First-principles data

compound; case; functional; remark; Schottky barrier height change for electrons relative to the clean interface [eV]
Pt impurity at the Ti site of the Ti₅Si₃(10-11)/Si(001) heterointerface; 1.69×10¹⁴ cm⁻²; r2SCAN; "another sort of site lies lower; a nearly equal site gives another shift; an idealized interface; this method failed its lab check"; 0.29
H interstitial at the TiSi/Si interface with TiSi(010) ∥ Si(110); 0.8×10¹⁴ cm⁻²; r2SCAN; "an idealized interface; this method failed its lab check"; 0.03